When hexagonal Ti$_{3}$ZnAl$_{3}$Si$_{2}$ (titanium zinc aluminum silicide) [#189] (on the lattice of Sc3ZnAl3Si2) is calculated with r²SCAN, the magnetization M is 0.14 μ_B/atom.